Simulation summary

Within HSE06 hybrid DFT, Sn₂Rh₂Ce (P4/nmm) is found to have a calculated energy band gap of 0.00 eV.

The (010) face of pseudobrookite-type TiSc₂O₅ (film thickness 10.2 Å) was studied in HSE06 hybrid DFT, where its surface formation energy equals 1.18 J/m^2.

RhMnCaP₂ (I-4m2) was studied in PET-OMat-S (machine-learned potential), where its volume equals 15.6 Å3/atom.

Ni₁₂CoFe₃ (Amm2) was studied in EAM (force field), where its bulk modulus K equals 166 GPa.

Within optB86b-vdW, Sc3Au2Al3Zn (Cm) is found to have a D(E) averaged from about 0.4 eV below to about 0.4 eV above EF of 0.597 states/eV per atom.

InZnY₂ (P4/mmm) was studied in vdW-DF-cx (remark: doubtful: it includes the strain energy of another functional's geometry), where its formation enthalpy equals -0.48 eV/atom.

Within DFT (PBEsol), the (100) face of Pt₅W (Cmmm) (film thickness 5.8 Å) is found to have a WF of 5.40 eV.

Within r2SCAN+D3(BJ)-ATM, Ru₂CaBa₃O₉ (P6₃/mmc) (remark: not the ground state; doubtful: a missing or small moment may come from starting with too little spin, or none) is found to have a maximum local spin moment of 1.116 μ_B.

Within BEEF-vdW, a tantalum atom occupying a calcium lattice site (TaCa) (11-fold site) in CuCa₂Ge₂ (C2/m) (sublattice concentration 1/12) is found to have a D(E) averaged from about 0.4 eV below to about 0.4 eV above EF of 0.332 states/eV per atom.

Within r2SCAN meta-GGA, the (10-10) face of Cu₂CaGe (P6₃/mmc) (film thickness 10.7 Å) is found to have a mean nearest-neighbor separation of 2.572 angstrom, a slab thickness between the outermost nuclei of 9.136 angstrom and a closest atom–atom distance of 2.453 angstrom.

Within PBE0, a neutral missing germanium atom (VGe) in CrCuGeS₄ (C2/m) (supercell size: 28 atoms) (remark: doubtful) is found to have a total magnetic moment per cell of 0.500 μ_B and a maximum local spin moment of 2.874 μ_B.

The (10-10) face of Cu₇Ni₂ (P-31m) (film thickness 11.2 Å) was studied in EAM (force field), where its surface formation energy equals 2.43 J/m^2.